We ran DFT-r2SCAN on K3TcO3 (Cmcm) and found that its formation energy per atom is -1.55 eV/atom.